Simulation summary

Crystal  Case  Functional  Remark  r(In_attacked–O_leaving) [Å]  Distance between the attacked In and the Cl of the molecule [Å]  Distance between the attacking molecule's chlorine and the transferring hydrogen [Å]  Distance between the leaving O and the transferred H [Å]
amorphous-phase In2O3  reaction In-O + HCl → In-Cl + H-O of one molecule with one In-O bond, at one 2.21 Å bond picked for a low transition state, with the attacked In bonded to 5 O, and the leaving O to 4 In at angles of 91°, 97° and 155° to the bond, in the product  r2SCAN+rVV10  a learned potential made the glass; other bonds change too; the molecule falls apart with no barrier  4.61  2.68  3.76  0.98